Calculated properties

HSE run on monoclinic zirconia, C-Hf pair (C_O–Hf_Zr), charge +3, spin 1/2, on the O site with 3 Zr at a mean 2.09 Å, about C1 symmetry, nucleus: O with 1 C at 1.39 Å and 3 Zr at 2.21 to 2.63 Å, 1.39 Å from the atom with the most spin finished: p-projected spin magnetization within the atom's PAW sphere = 0.057 electrons
HSE run on ferroelectric orthorhombic hafnium oxide, Al-Ti pair (Al_Hf–Ti_Hf), charge 0, spin 1/2, about C1 symmetry, nucleus: O with 1 Al at 2.01 Å, 2 Hf at 2.05 to 2.17 Å and 1 O at 2.26 Å, 2.26 Å from the atom with the most spin (remark: a lower, rearranged state exists; the electron may be partly the host's own) finished: p-projected spin magnetization within the atom's PAW sphere = 0.198 electrons
HSE run on alpha-Al2O3, Bi on Al's site, charge -1, spin 1/2, about C3 symmetry, nucleus: O with 4 Al at 1.88 to 2.00 Å, 2.95 Å from the atom with the most spin, mean of 3 alike finished: p-projected spin magnetization within the atom's PAW sphere = 0.023 electrons
HSE run on beta-gallium oxide, Pt at the Ga position (Pt_Ga), charge 0, spin 1/2, on the Ga site with 6 O at a mean 2.00 Å, about C1 symmetry, nucleus: O with 3 Ga at 1.89 to 2.11 Å and 1 Pt at 2.06 Å, 2.06 Å from the atom with the most spin finished: p-projected spin magnetization within the atom's PAW sphere = 0.010 electrons
HSE run on wurtzite gallium nitride, Be-F pair (Be_Ga–F_i), charge -1, spin 1/2, about Cs symmetry, nucleus: N with 4 Ga at 1.92 to 1.97 Å, 2.64 Å from the atom with the most spin finished: p-projected spin magnetization within the atom's PAW sphere = 0.053 electrons